{"compound": "HfNb5C4", "space_group": "P-1", "method": "r2SCAN-L", "density of states within about 0.4 eV of the Fermi level [states/eV per atom]": 0.444}
{"compound": "B2 PdAl", "system": "tin at the palladium position, doped with 3.12% tin", "method": "HSE06", "density of states within about 0.4 eV of the Fermi level [states/eV per atom]": 0.249}
{"compound": "AuTlSb", "space_group": "Pna2_1", "system": "silver at the thallium position (site 2 of 2), 1 of 8 replaced", "method": "HSE06", "density of states within about 0.4 eV of the Fermi level [states/eV per atom]": 0.262}
{"compound": "Co4PdNi", "space_group": "P-6m2", "system": "neutral Pd vacancy, 54-atom cell", "method": "r2SCAN", "density of states within about 0.4 eV of the Fermi level [states/eV per atom]": 0.706, "spin polarisation near the Fermi level [%]": -59.03, "largest spin moment on one atom [μB]": 2.002}
{"compound": "ZrTa2AlC2", "space_group": "P6_3/mmc", "system": "neutral vacancy on the zirconium sublattice, 48-site supercell", "method": "r2SCAN", "remark": "doubtful: the average over energy may be far from the value at the Fermi level itself, and can even change the other way", "density of states within about 0.4 eV of the Fermi level [states/eV per atom]": 0.264}
{"compound": "Hf5W", "space_group": "Cmmm", "method": "HISS", "density of states within about 0.4 eV of the Fermi level [states/eV per atom]": 0.692}
{"compound": "Zr2Co6B", "space_group": "Fm-3m", "system": "Cu substituting for Co, 1 in 24", "method": "r2SCAN+rVV10", "density of states within about 0.4 eV of the Fermi level [states/eV per atom]": 0.413, "spin polarisation near the Fermi level [%]": -51.71, "net spin moment of the cell [μB]": 9.453, "largest spin moment on one atom [μB]": 0.917}
{"compound": "ordered ScP0.5As0.5", "space_group": "R-3m", "system": "selenium at the phosphorus position, 1 of 13 replaced", "method": "HSE06", "density of states within about 0.4 eV of the Fermi level [states/eV per atom]": 0.094}
{"compound": "Fe5Ni3", "space_group": "R3m", "system": "molybdenum at the iron position (site 2 of 5), doped with 20% molybdenum", "method": "BEEF-vdW", "density of states within about 0.4 eV of the Fermi level [states/eV per atom]": 1.147, "spin polarisation near the Fermi level [%]": -49.25, "net spin moment of the cell [μB]": 11.79, "largest spin moment on one atom [μB]": 2.661}
{"compound": "niobium monosulfide", "space_group": "P-3m1", "method": "GFN1-xTB (tight binding)", "density of states within about 0.4 eV of the Fermi level [states/eV per atom]": 1.749}
{"compound": "YNiZn4", "space_group": "P-6m2", "system": "cadmium at the zinc position (6-fold site), 1 of 24 replaced", "method": "PBEsol", "density of states within about 0.4 eV of the Fermi level [states/eV per atom]": 0.532}
{"compound": "uranium oxytelluride", "space_group": "P4/nmm", "system": "sulfur at the oxygen position, 1 of 8 replaced", "method": "rVV10+U", "density of states within about 0.4 eV of the Fermi level [states/eV per atom]": 0.152, "spin polarisation near the Fermi level [%]": 32.64, "net spin moment of the cell [μB]": 16.18, "largest spin moment on one atom [μB]": 1.698}